Simulation summary

compound  symmetry  functional  volume per atom [A^3/atom]
Rh2InSn3  Fmm2  HSE06 hybrid DFT  19.5